Calculated properties

Task: estimate the LDA (VWN) result for infinite-layer NiNdO₂.
Answer: DOS near EF (about ±0.2 eV) 2.619 states/eV per atom, mean carrier speed at the Fermi energy 0.669 10⁵ m/s, spin polarization near the Fermi level 90.74 % and highest spin magnetic moment among all atomic sites 3.076 Bohr magnetons

Task: estimate the LDA result for tetragonal Pt₄Co (I4/mmm).
Answer: DOS near EF (about ±0.2 eV) 1.353 states/eV per atom, spin polarization near the Fermi level -5.34 % and highest spin magnetic moment among all atomic sites 1.902 Bohr magnetons

Q: What does TASK give for orthorhombic Fe₄ULiSb₄ (Cmmm)?
A: The DOS near EF (about ±0.2 eV) is 0.356 states/eV per atom, the spin polarization near the Fermi level is 33.91 % and the highest spin magnetic moment among all atomic sites is 2.769 Bohr magnetons.

Task: estimate the mBEEF result for monoclinic SnInAg (C2/m).
Answer: DOS near EF (about ±0.2 eV) 0.442 states/eV per atom

Task: estimate the PBEsol result for cubic uranium dialuminide (Fd3̄m).
Answer: DOS near EF (about ±0.2 eV) 1.769 states/eV per atom, spin polarization near the Fermi level 32.95 % and highest spin magnetic moment among all atomic sites 1.900 Bohr magnetons

Task: estimate the rMS-RPBEl result for tetragonal diplatinum silicide (I4/mmm).
Answer: DOS near EF (about ±0.2 eV) 0.248 states/eV per atom and mean carrier speed at the Fermi energy 10.44 10⁵ m/s

Task: estimate the LDA result for CuSnSb2 (I-42d) (-0.75% biaxial strain in the (001) plane).
Answer: DOS near EF (about ±0.2 eV) 0.525 states/eV per atom

Q: What does rev-vdW-DF2 give for Ca4Se3 (R-3m)?
A: The DOS near EF (about ±0.2 eV) is 0.128 states/eV per atom.

Q: What does r²SCAN give for cubic yttrium monoselenide (Pm3̄m)?
A: The DOS near EF (about ±0.2 eV) is 0.938 states/eV per atom and the mean carrier speed at the Fermi energy is 3.908 10⁵ m/s.

Task: estimate the PBEsol result for Nb3Si2 (P4/mbm) (-0.8% biaxial strain in the (100) plane).
Answer: DOS near EF (about ±0.2 eV) 0.696 states/eV per atom, strain energy 2.438 meV/atom and direction-averaged in-plane stress σip (positive for tension) -2.908 GPa

Q: What does PBEsol give for Pd5PbAs (P4/mmm) (-1.6% biaxial strain in the (001) plane) (remark: doubtful)?
A: The DOS near EF (about ±0.2 eV) is 0.371 states/eV per atom and the strain energy is 5.693 meV/atom.

Task: estimate the r²SCAN result for tetragonal AgCrZr₂ (P4/mmm) (-1% biaxial strain in the (001) plane).
Answer: DOS near EF (about ±0.2 eV) 0.943 states/eV per atom, mean carrier speed at the Fermi energy 3.212 10⁵ m/s, strain energy 1.115 meV/atom and direction-averaged in-plane stress σip (positive for tension) -1.157 GPa

Q: What does HSE06 give for V4N (Pm-3m) (+0.5% biaxial strain in the (110) plane)?
A: The DOS near EF (about ±0.2 eV) is 0.586 states/eV per atom, the strain energy is -5.751 meV/atom and the direction-averaged in-plane stress σip (positive for tension) is -9.081 GPa.

Q: What does r²SCAN give for Mo2NbGe2 (P4/mbm) (remark: doubtful)?
A: The DOS near EF (about ±0.2 eV) is 0.799 states/eV per atom.

Q: What does OFR2 give for Hf2Al2C3 (C2/m)?
A: The DOS near EF (about ±0.2 eV) is 0.269 states/eV per atom.

Q: What does PBEsol give for orthorhombic GaAlPd₂Mg₆ (Pmm2) (-1% uniaxial strain along [010])?
A: The DOS near EF (about ±0.2 eV) is 0.368 states/eV per atom and the σ (uniaxial, tension positive) is -0.726 GPa.

Q: What does LDA give for trigonal CuPd₂Pt₃ (P3̄m1) (at 9 GPa)?
A: The DOS near EF (about ±0.2 eV) is 1.403 states/eV per atom.

Task: estimate the PBEsol result for hexagonal Al₂PtIrMg₄ (P6̄m2) (+1% biaxial strain in the (0001) plane).
Answer: DOS near EF (about ±0.2 eV) 0.477 states/eV per atom and direction-averaged in-plane stress σip (positive for tension) 2.161 GPa

Q: What does r²SCAN give for LuCr2Ga2 (I4/mmm)?
A: The DOS near EF (about ±0.2 eV) is 0.493 states/eV per atom and the highest spin magnetic moment among all atomic sites is 3.192 Bohr magnetons.

Task: estimate the PBEsol result for Pd7Ge (Fm-3m) (+2.4% biaxial strain in the (001) plane).
Answer: DOS near EF (about ±0.2 eV) 1.276 states/eV per atom, strain energy 5.494 meV/atom and direction-averaged in-plane stress σip (positive for tension) 2.462 GPa

Task: estimate the mBEEF result for orthorhombic Mg₂Ni₃Pt₃ (Pmmm) (on the lattice of Pt3Ni3Zn2).
Answer: DOS near EF (about ±0.2 eV) 0.538 states/eV per atom, spin polarization near the Fermi level -47.18 % and highest spin magnetic moment among all atomic sites 0.800 Bohr magnetons

Q: What does HSE06 give for infinite-layer CuCaO₂ (+1.8% shear strain between [001] and [100])?
A: The DOS near EF (about ±0.2 eV) is 0.139 states/eV per atom, the strain energy is 0.431 meV/atom and the tangential stress is 0.643 GPa.

Task: estimate the r2SCAN+rVV10 result for hexagonal CoRuNb (P6₃/mmc).
Answer: DOS near EF (about ±0.2 eV) 0.679 states/eV per atom

Task: estimate the OFR2 result for tetragonal Bi₂Sc₄SeS (I4̄m2) (on the lattice of In4Bi2SeS).
Answer: DOS near EF (about ±0.2 eV) 0.683 states/eV per atom